First-principles data

Calculations on ZrSnS3 (space group Pnma, orthorhombic) with r2SCAN + SOC yield a valence spin splitting of 0.00 meV, a valence spin splitting coefficient α of 0.00 eV Å, a conduction spin splitting of 0.00 meV and a conduction spin splitting coefficient α of 0.00 eV Å. Calculations on C4H10O2SSn (space group Pnma, orthorhombic) with r2SCAN + SOC yield a valence spin splitting of 0.00 meV, a valence spin splitting coefficient α of 0.00 eV Å, a conduction spin splitting of 0.00 meV and a conduction spin splitting coefficient α of 0.00 eV Å. Calculations on C4H7BrINS2 (space group Cc) with r2SCAN + SOC yield a valence spin splitting of 12 meV, a valence spin splitting coefficient α of 0.11 eV Å, a conduction spin splitting of 9 meV and a conduction spin splitting coefficient α of 0.07 eV Å. With r2SCAN + SOC, we obtain for Fr3Rb2AuSb2 (space group R-3m, rhombohedral) a valence spin splitting of 0.00 meV, a valence spin splitting coefficient α of 0.00 eV Å, a conduction spin splitting of 0.00 meV and a conduction spin splitting coefficient α of 0.00 eV Å. With r2SCAN + SOC, we obtain for TaSbO4 (space group Cmc2_1, orthorhombic) a valence spin splitting of 14 meV and a conduction spin splitting of 0.00 meV. With r2SCAN + SOC, we obtain for KLiTiF6 (space group P312) a valence spin splitting of 16 meV and a conduction spin splitting of 0.00 meV. Calculations on C32H30Ag2N4O8 (space group P-1, triclinic) with r2SCAN + SOC yield a valence spin splitting of 0.00 meV, a valence spin splitting coefficient α of 0.00 eV Å, a conduction spin splitting of 0.00 meV and a conduction spin splitting coefficient α of 0.00 eV Å. With r2SCAN + SOC, we obtain for Rb2HgCdBr6 (space group C2/m, monoclinic) a valence spin splitting of 0.00 meV, a valence spin splitting coefficient α of 0.00 eV Å, a conduction spin splitting of 0.00 meV and a conduction spin splitting coefficient α of 0.00 eV Å. With r2SCAN + SOC, we obtain for C10H12N4O4 (space group P2_1, monoclinic) a valence spin splitting of 0.00 meV and a conduction spin splitting of 0.00 meV. Calculations on NbBr4 (space group C2/m, monoclinic) with r2SCAN + SOC yield a valence spin splitting of 0.00 meV, a valence spin splitting coefficient α of 0.00 eV Å, a conduction spin splitting of 0.00 meV and a conduction spin splitting coefficient α of 0.00 eV Å. With r2SCAN + SOC, we obtain for C8H16Cl2O2Pt (space group C2/c, monoclinic) a valence spin splitting of 0.00 meV, a valence spin splitting coefficient α of 0.00 eV Å, a conduction spin splitting of 0.00 meV and a conduction spin splitting coefficient α of 0.00 eV Å. Calculations on Ba3ScIrO6 (space group R-3c, rhombohedral) with r2SCAN + SOC yield a valence spin splitting of 0.00 meV, a valence spin splitting coefficient α of 0.00 eV Å, a conduction spin splitting of 0.00 meV and a conduction spin splitting coefficient α of 0.00 eV Å. Calculations on Pb3ZrF10 (space group Cmcm, orthorhombic) with r2SCAN + SOC yield a valence spin splitting of 0.00 meV, a valence spin splitting coefficient α of 0.00 eV Å, a conduction spin splitting of 0.00 meV and a conduction spin splitting coefficient α of 0.00 eV Å. With r2SCAN + SOC, we obtain for C19H16N2 (space group P-1) a valence spin splitting of 0.00 meV, a valence spin splitting coefficient α of 0.00 eV Å, a conduction spin splitting of 0.00 meV and a conduction spin splitting coefficient α of 0.00 eV Å. Calculations on NaAg2InBr6 (space group R3, rhombohedral) with r2SCAN + SOC yield a valence spin splitting of 9 meV, a valence spin splitting coefficient α of 0.11 eV Å and a conduction spin splitting of 0.00 meV. Calculations on Sr4PbTe5 (space group I4/mmm, tetragonal) with r2SCAN + SOC yield a valence spin splitting of 0.00 meV, a valence spin splitting coefficient α of 0.00 eV Å, a conduction spin splitting of 0.00 meV and a conduction spin splitting coefficient α of 0.00 eV Å. With r2SCAN + SOC, we obtain for K4Zn2SnGe (space group Amm2, orthorhombic) a valence spin splitting of 0.00 meV, a valence spin splitting coefficient α of 0.10 eV Å and a conduction spin splitting of 0.00 meV. With r2SCAN + SOC, we obtain for WOBr4 (space group I4/m) a valence spin splitting of 0.00 meV, a valence spin splitting coefficient α of 0.00 eV Å, a conduction spin splitting of 0.00 meV and a conduction spin splitting coefficient α of 0.00 eV Å. Calculations on defect spinel Zn2Ti3O8 with r2SCAN + SOC yield a valence spin splitting of 6 meV and a conduction spin splitting of 0.00 meV. With r2SCAN + SOC, we obtain for Ba3In2(AsO4)4 (space group P2_1/c, monoclinic) a valence spin splitting of 0.00 meV, a valence spin splitting coefficient α of 0.00 eV Å, a conduction spin splitting of 0.00 meV and a conduction spin splitting coefficient α of 0.00 eV Å. With r2SCAN + SOC, we obtain for Y3ZrO6 (space group R-3, rhombohedral) a valence spin splitting of 0.00 meV, a valence spin splitting coefficient α of 0.00 eV Å, a conduction spin splitting of 0.00 meV and a conduction spin splitting coefficient α of 0.00 eV Å. Calculations on KRhTe2 (space group R-3m, rhombohedral) with r2SCAN + SOC yield a valence spin splitting of 0.00 meV, a valence spin splitting coefficient α of 0.00 eV Å, a conduction spin splitting of 0.00 meV and a conduction spin splitting coefficient α of 0.00 eV Å. Calculations on Ru3(CO)6Cl6·8H2O (space group P-1) with r2SCAN + SOC yield a valence spin splitting of 0.00 meV, a valence spin splitting coefficient α of 0.00 eV Å, a conduction spin splitting of 0.00 meV and a conduction spin splitting coefficient α of 0.00 eV Å. Calculations on InAlP2Se8 (space group P222, orthorhombic) with r2SCAN + SOC yield a valence spin splitting of 0.00 meV, a valence spin splitting coefficient α of 0.05 eV Å and a conduction spin splitting of 4 meV. Calculations on Cs2Ge4O7 (space group P-3m1, trigonal) with r2SCAN + SOC yield a valence spin splitting of 0.00 meV, a valence spin splitting coefficient α of 0.00 eV Å, a conduction spin splitting of 0.00 meV and a conduction spin splitting coefficient α of 0.00 eV Å. Calculations on NaYMgCl6 (space group P-31c, trigonal) with r2SCAN + SOC yield a valence spin splitting of 0.00 meV, a valence spin splitting coefficient α of 0.00 eV Å, a conduction spin splitting of 0.00 meV and a conduction spin splitting coefficient α of 0.00 eV Å. Calculations on RhSeBr (space group P2_1/m, monoclinic) with r2SCAN + SOC yield a valence spin splitting of 0.00 meV, a valence spin splitting coefficient α of 0.00 eV Å, a conduction spin splitting of 0.00 meV and a conduction spin splitting coefficient α of 0.00 eV Å. Calculations on Cs2RbAcCl6 (space group C2/m, monoclinic) with r2SCAN + SOC yield a valence spin splitting of 0.00 meV, a valence spin splitting coefficient α of 0.00 eV Å, a conduction spin splitting of 0.00 meV and a conduction spin splitting coefficient α of 0.00 eV Å. Calculations on Ag2MgScF7 (space group Imm2, orthorhombic) with r2SCAN + SOC yield a valence spin splitting of 0.00 meV and a conduction spin splitting of 0.00 meV. Calculations on cubic RbPbF3 with r2SCAN + SOC yield a valence spin splitting of 0.00 meV, a valence spin splitting coefficient α of 0.00 eV Å, a conduction spin splitting of 0.00 meV and a conduction spin splitting coefficient α of 0.00 eV Å. Calculations on alpha-GeTe with r2SCAN + SOC yield a valence spin splitting of 180 meV, a conduction spin splitting of 40 meV and a conduction spin splitting coefficient α of 0.95 eV Å. With r2SCAN + SOC, we obtain for K10PbHf3Mo12O48 (space group R-3) a valence spin splitting of 0.00 meV, a valence spin splitting coefficient α of 0.00 eV Å, a conduction spin splitting of 0.00 meV and a conduction spin splitting coefficient α of 0.00 eV Å.